{"compound": "ordered W0.5Mo0.5N", "space_group": "P63/mmc", "system": "neutral oxygen at an interstitial site, supercell size: 32 atoms", "method": "revPBE", "remark": "doubtful: the average over energy may be far from the value at the Fermi level itself, and can even change the other way", "density of states within about 0.4 eV of the Fermi level [states/eV per atom]": 0.347}
{"compound": "TiNbAlC", "space_group": "P-3m1", "system": "nitrogen replacing carbon (next to 6 Nb), 25% N-doped", "method": "DFT-r2SCAN", "density of states within about 0.4 eV of the Fermi level [states/eV per atom]": 0.342}
{"compound": "rock-salt TiC", "space_group": "Fm-3m", "method": "DFT-PBEsol", "density of states within about 0.4 eV of the Fermi level [states/eV per atom]": 0.155}
{"compound": "ordered NbS0.5Se1.5", "space_group": "P3m1", "system": "phosphorus replacing sulfur, substitution level 1/4", "method": "PBE+D3(BJ)", "density of states within about 0.4 eV of the Fermi level [states/eV per atom]": 0.628}
{"compound": "fluorite-type cobalt disilicide", "method": "DFT-PBEsol", "density of states within about 0.4 eV of the Fermi level [states/eV per atom]": 0.347}
{"compound": "FeIn2S4", "space_group": "I41/amd", "method": "rSCAN", "density of states within about 0.4 eV of the Fermi level [states/eV per atom]": 0.328, "spin polarisation near the Fermi level [%]": -99.93, "largest spin moment on one atom [μB]": 3.424}
{"compound": "Nb2WCN2", "space_group": "P3m1", "system": "chlorine replacing carbon, substitution level 1/4", "method": "DFT-PBE", "density of states within about 0.4 eV of the Fermi level [states/eV per atom]": 0.233}
{"compound": "Ba2TaSnO6", "space_group": "Fm-3m", "method": "DFT-PBE", "density of states within about 0.4 eV of the Fermi level [states/eV per atom]": 0.173, "highest zone-centre vibration of the computed cell [cm⁻¹]": 730.5}
{"compound": "NbW2S6", "system": "bismuth replacing sulfur (next to 1 Nb and 2 W) in a sheet, substitution level 1/30", "method": "DFT-PBEsol", "density of states within about 0.4 eV of the Fermi level [states/eV per atom]": 0.335}
{"compound": "Ru2Ni", "space_group": "P-3m1", "method": "DFT-r2SCAN", "density of states within about 0.4 eV of the Fermi level [states/eV per atom]": 1.237}
{"compound": "ThNi2", "space_group": "Fd-3m", "system": "platinum replacing nickel, substitution level 1/16", "method": "DFT-PBEsol", "density of states within about 0.4 eV of the Fermi level [states/eV per atom]": 0.986}
{"compound": "PbGe3", "space_group": "P63mc", "method": "DFT-PBE", "remark": "doubtful", "density of states within about 0.4 eV of the Fermi level [states/eV per atom]": 0.155}